Calculated properties

* Ta9NbO25 in I-4: r²SCAN B/G ratio 2.42, P-wave velocity VP 6.21 km/s, shear wave velocity 3.20 km/s, average elastic wave velocity vm 3.59 km/s, Debye temperature θD 447 K, minimum phonon thermal conductivity 1.2 W/(m K)
* AlW2V5 in I4/mmm, #139: r²SCAN (remark: metallic, and in good metals electrons carry most of the heat) B/G ratio 2.36, P-wave velocity VP 5.97 km/s, shear wave velocity 3.11 km/s, average elastic wave velocity vm 3.48 km/s, Debye temperature θD 429 K, minimum phonon thermal conductivity 1.2 W/(m K)
* SnY6Te3Se2 in C2/m, #12: r2SCAN+rVV10 (remark: metallic, and in good metals electrons carry most of the heat) B/G ratio 1.79, P-wave velocity VP 4.48 km/s, shear wave velocity 2.54 km/s, average elastic wave velocity vm 2.82 km/s, Debye temperature θD 278 K, minimum phonon thermal conductivity 0.58 W/(m K)
* In2MnSc6 in P-62m, #189: r²SCAN (remark: metallic, and in good metals electrons carry most of the heat) B/G ratio 1.77, P-wave velocity VP 5.10 km/s, shear wave velocity 2.90 km/s, average elastic wave velocity vm 3.22 km/s, Debye temperature θD 338 K, minimum phonon thermal conductivity 0.75 W/(m K)
* RhNiLaSi2 in P4/nmm, #129: r²SCAN (remark: metallic, and in good metals electrons carry most of the heat) B/G ratio 1.66, P-wave velocity VP 5.94 km/s, shear wave velocity 3.43 km/s, average elastic wave velocity vm 3.81 km/s, Debye temperature θD 444 K, minimum phonon thermal conductivity 1.1 W/(m K)
* Rb3BAs2 in C2/c: r2SCAN+rVV10 B/G ratio 2.20, P-wave velocity VP 2.94 km/s, shear wave velocity 1.57 km/s, average elastic wave velocity vm 1.75 km/s, Debye temperature θD 161 K, minimum phonon thermal conductivity 0.32 W/(m K)
* USrBa2O6 in P21/c, #14: r²SCAN B/G ratio 2.38, P-wave velocity VP 4.79 km/s, shear wave velocity 2.49 km/s, average elastic wave velocity vm 2.79 km/s, Debye temperature θD 320 K, minimum phonon thermal conductivity 0.81 W/(m K)
* SnMnAu2 in P4/mmm, #123: r²SCAN (remark: metallic, and in good metals electrons carry most of the heat) B/G ratio 5.84, P-wave velocity VP 3.15 km/s, shear wave velocity 1.17 km/s, average elastic wave velocity vm 1.33 km/s, Debye temperature θD 149 K, minimum phonon thermal conductivity 0.43 W/(m K)